Computed values

compound; space group; functional; cell parameter a [angstrom]; c-axis length [angstrom]; density ρ [g cm⁻³]; nearest-neighbor distance averaged over all atoms [angstrom]; average distance d_avg from Au to the 8 nearest atoms [angstrom]
Sc3AuIn2; P4/mmm, no. 123; r2SCAN meta-GGA; 3.349; 11.46; 7.253; 3.011; 2.914